Simulation summary

Formula & Space group & Case & Functional & Result \\
\hline
Pb$_{2}$SbI & No. 166 & Al interstitial defect & r²SCAN+rVV10, against HSE06's band edges & donor level below the CBM 0.01 eV; acceptor level above the VBM 0.15 eV; trap depth of the deepest defect level, relative to the nearest band edge 0.01 eV \\
C$_{5}$H$_{7}$ON$_{3}$S·3H$_{2}$O & No. 2 & B-for-C substitution & r²SCAN+rVV10, against HSE06's band edges & donor level below the CBM 3.96 eV; acceptor level above the VBM 1.54 eV; trap depth of the deepest defect level, relative to the nearest band edge 1.54 eV; defect emission peak energy 2.10 eV; classical barrier for nonradiative carrier capture 1.98 eV \\
CaZnSi3O8 & P-1 & interstitial Mg & r²SCAN, against HSE06's band edges & donor level below the CBM 2.08 eV; trap depth of the deepest defect level, relative to the nearest band edge 2.08 eV \\
alpha-dibismuth trimolybdenum dodecaoxide & - & Sr-for-Bi substitution & r²SCAN, against HSE06's band edges & donor level below the CBM 3.20 eV; acceptor level above the VBM 0.48 eV; trap depth of the deepest defect level, relative to the nearest band edge 0.48 eV \\
Mg$_{2}$CdSeS$_{2}$ & No. 36 & Tl-for-Cd substitution & r²SCAN+rVV10, against HSE06's band edges & donor level below the CBM 1.42 eV; acceptor level above the VBM 2.34 eV; trap depth of the deepest defect level, relative to the nearest band edge 1.42 eV \\
MgBe$_{2}$S$_{3}$ & No. 9 & Sb-for-S substitution & r²SCAN, against HSE06's band edges & donor level below the CBM 2.47 eV; acceptor level above the VBM 2.43 eV; trap depth of the deepest defect level, relative to the nearest band edge 1.69 eV \\
Bi$_{3}$SbTe$_{6}$ & No. 11 & Se interstitial defect & r²SCAN+rVV10, against HSE06's band edges & donor level below the CBM 0.73 eV; trap depth of the deepest defect level, relative to the nearest band edge 0.22 eV \\
gamma-tellurium(IV) oxide & No. 19 & Li interstitial defect & r²SCAN, against HSE06's band edges & donor level below the CBM 0.93 eV; acceptor level above the VBM 3.44 eV; trap depth of the deepest defect level, relative to the nearest band edge 0.93 eV \\